DFT results

* ScI2Br in C2/m: HSE computed direct gap Eg^dir 2.97 eV